Calculated properties

crystal; theory; remark; valence band step from the substrate to the film [eV]; conduction band step from the substrate to the film [eV]
AgGaSe2(110) with a MgGeAs2(110) overlayer; HSE06; not checked against measurements; 0.38; 0.51
AgI(100) with a ZnSnSb2(100) overlayer, coincidence cell 2; r2SCAN+rVV10 with HSE06 band edges; not checked against measurements; 1.62; -0.30
InGaAs2(100) [zincblende (110)] with an AlInAs2(100) [zincblende (110)] overlayer; HSE06; not checked against measurements; -0.24; 0.58
BaZnOS(011) with a hexagonal CdSe(11-20) overlayer; r2SCAN+rVV10 with HSE06 band edges; -; 0.04; -1.88
cubic HfO2(110) with a ZnTiO3(10-14) overlayer; r2SCAN+rVV10 with HSE06 band edges; -; -0.74; -1.41
CsS(011) with a MgSiAs2(100) overlayer; r2SCAN+rVV10 with HSE06 band edges; -; 0.52; -0.43
AlGa3N4(010) [wurtzite (11-20)] with a Ba3P2O8(01-15) overlayer; r2SCAN+rVV10 with HSE06 band edges; -; -2.06; 1.27
ZnSe(110) with a Ba2MgWO6(110) overlayer; r2SCAN+rVV10 with HSE06 band edges; -; -2.04; -0.09
Pnma GeS(100) on Immm LiC(011); r2SCAN+rVV10 with HSE06 band edges; -; 1.99; -0.96
Cu2ZnSiS4(110) with a ScAlN2(100) [wurtzite (11-20)] overlayer; r2SCAN+rVV10 with HSE06 band edges; -; -0.14; 1.37
Ba3As2O8(01-15) with a XeF2(110) overlayer; r2SCAN+rVV10 with HSE06 band edges; -; -0.62; -3.01
tetragonal BaTiO3(100) with a tetragonal ZrO2(001) overlayer; r2SCAN+rVV10 with HSE06 band edges; -; -0.99; 1.42
PrSF(001) with a SrN6(011) overlayer; r2SCAN+rVV10 with HSE06 band edges; 4f levels left out; -0.80; 2.04
Cu2O(110) with a cubic CuI(110) overlayer; r2SCAN+rVV10 with HSE06 band edges; -; 0.66; 1.26
cubic CdS(100) with an InGaAs2(001) [zincblende (100)] overlayer, coincidence cell 2; HSE06; not checked against measurements; 1.20; -0.32
I-42d MgSiAs2(110) on I-42d AgAlSe2(110), fit 2; r2SCAN+rVV10 with HSE06 band edges; this method missed its lab check; 0.65; 0.09